{"formula": "Cr3NNi", "sg": "P21/m, No. 11", "xc": "r²SCAN", "average Bader volume per Cr atom [Å³]": 10.6, "average Bader volume per Ni atom [Å³]": 14.6, "average Bader volume per N atom [Å³]": 9.5}